Simulation summary

1. hexagonal Al2Ag3Sc (space group P6_3/mmc), neutral carbon in an interstitial position, 36-atom host supercell: DFT-HSE06 electronic density of states near the Fermi level (within about 0.4 eV) 0.294 states/eV per atom
2. trigonal platinum monoboride (PtB) (space group P-3m1), (11-20) surface plane, 4.6 Å slab: HISS+SOC electronic density of states near the Fermi level (within about 0.2 eV) 0.233 states/eV per atom
3. Pt5Cu3 (space group P1), Co substituting for Pt (site 4 of 5), 1 in 15: PET-OMat-S (machine-learned potential) ΔE_sub 0.2 eV
4. tetragonal Mg4KSb3 (space group P4/mmm), neutral potassium vacancy, 32-site supercell, all Δμ = 0 relative to the elemental phases: DFT-r2SCAN energy of formation 2.8 eV